* α-AlF3 (space group R-3c), Ca on Al's site: r2SCAN distance from the Ca atom to its nearest neighbour, F (charge 0) 2.11 Å, displacement of the Ca atom from the lattice site (charge 0) 0.06 Å, distance from the Ca atom to its nearest neighbour, F (charge -1) 2.13 Å, displacement of the Ca atom from the lattice site (charge -1) 0.00 Å